Computed values

Within DFT-r2SCAN, BeHgF3 (Pm-3m, No. 221) is found to have a formation energy per atom of -2.10 eV/atom.
Within SCAN, B2 WMo is found to have an average volume per atom of 15.6 Å^3/atom.
Bi3SbSTe5 (P1, No. 1) was studied in PET-OMat-S+D3(BJ) (machine-learned potential) (remark: without LO-TO splitting), where its ω_max(Γ) equals 217 1/cm.
Ni2GeSi (Pmm2, No. 25) (+1.5% axial strain in the [100] direction) was studied in DFT-PBEsol, where its largest Ge–ligand distance in the first coordination shell equals 2.776 Å and its mean transverse normal strain equals -0.632 %.
Fe2CoNi (Pmmm, No. 47) ((100) in-plane biaxial strain of +3%) was studied in DFT-PBE, where its magnetization M equals 1.84 Bohr magnetons per atom.
PdCoSi4 (R-3m, No. 166) (under 16 GPa) was studied in DFT-PBEsol, where its average DOS within approximately ±0.4 eV of the Fermi level equals 0.191 states/eV per atom.
Within MACE-MPA-0 (machine-learned potential), Sn2Ge5Si5 (P3m1, No. 156) is found to have a formation energy per atom of 0.08 eV/atom.
A sheet of GeSb2Te4 was studied in DFT-PBE, where its unit-cell edge length a equals 4.257 Å, its mean NN distance equals 2.983 Å and its height difference Δz between the highest and lowest atoms equals 11.13 Å.
MnSi (F-43m, No. 216) was studied in DFT-r2SCAN (remark: doubtful: it includes the strain energy of another functional's geometry), where its formation energy per atom equals 0.70 eV/atom. In the lab, MnSi (P213) shows a formation enthalpy of -14.48 kcal/mol (298 K).
ScAlN2 (P4/mmm, No. 123) (uniaxial [100] strain of +2%, laterally clamped) was studied in DFT-PBEsol, where its calculated energy gap equals 0.56 eV.
H4NF (P63mc) (+1% biaxial strain in the (0001) plane) was studied in DFT (LDA), where its minimum optical phonon frequency ω_min at the Γ point (imaginary modes negative) equals 58.68 1/cm, its mean high-frequency relative permittivity equals 1.840, its static refractive index n(0) averaged over directions equals 1.357 and its signed birefringence (nε − nω) equals 0.001. Measurements on unstrained H4NF (solid, P63mc) find a refractive index of 1.315 (at 589 nm).
Ca3ScFeO6 (R-3c) was studied in PBE+U, where its average volume per atom equals 12.5 Å^3/atom.
Within DFT (LDA), AlSiGeTaO8 (I-4m2, No. 119) ((001) in-plane biaxial strain of -0.5%) is found to have a CBM effective mass of 0.91 m0.
Within DFT-r2SCAN, Ta3NbO10 (Pmm2, No. 25) (+3% axial strain in the [001] direction) is found to have a largest Ta–ligand distance in the first coordination shell of 2.311 Å and a mean transverse normal strain of -0.952 %.
In2GaAlO6 (R3, No. 146) was studied in DFT-r2SCAN, where its CBM effective mass equals 0.24 m0.
Within DFT-r2SCAN, TiTaC2 (P4/mmm) is found to have a formation energy per atom of -0.96 eV/atom.